Compound & Space group & Case & Method & Remark & Result \\
\hline
CoFeP(10$\bar{1}$0) & P$\bar{6}$2m & - & r2SCAN & - & surface energy 2.19 J/m2 \\
HfCs$_{2}$Se$_{3}$ & C2/m & - & r2SCAN+rVV10 & - & theoretical band gap 1.96 eV \\
Ru$_{2}$CaGe$_{2}$ & P4/nmm & - & r2SCAN & - & density 7.18 g/cm³; energy above competing phases 121 meV/atom; cohesive energy 4.93 eV/atom; states at Fermi level 0.49 per eV per atom \\
Na2W3S4 & R-3 & (02-21) surface & r2SCAN & may be polar & surface energy 0.55 J/m2 \\
CaTl$_{4}$Te$_{3}$ & I4/mcm & start: r²SCAN & G0W0@r2SCAN & - & least direct gap by G0W0 from r2SCAN 1.25 eV; excess of the least direct gap over the band gap by G0W0 from r2SCAN 0.51 eV \\
Sn$_{3}$La$_{5}$ & P6$_{3}$/mcm & - & r2SCAN & - & bulk modulus 48 GPa \\
HfGeSi(010) & Cmcm & - & r2SCAN & - & surface energy 1.26 J/m2 \\
DyCsSeS & R3m & - & r2SCAN+rVV10 & - & density 5.61 g/cm³; energy above competing phases 8 meV/atom \\
Ta$_{2}$HfC$_{3}$ & P4/nmm & - & r2SCAN & - & magnetic moment 0.00 μB/atom \\
BeB$_{2}$N$_{2}$ & R$\bar{3}$m & - & r2SCAN+rVV10 & - & formation energy -0.67 eV/atom \\
Sn$_{2}$Zr$_{7}$N$_{6}$ & P$\bar{3}$m1 & - & r2SCAN & - & formation energy -1.58 eV/atom \\
Cd$_{2}$Fe$_{3}$Ti$_{4}$ & I4/mmm & - & r2SCAN & - & density 6.96 g/cm³; energy above competing phases 31 meV/atom; cohesive energy 4.01 eV/atom; states at Fermi level 0.62 per eV per atom \\